Computed values

Calculations on Zr(Al) in AlB2 in P6/mmm (substituted fraction x = 1/18) with PBEsol (remark: doubtful) yield a substitution energy of -1.86 eV.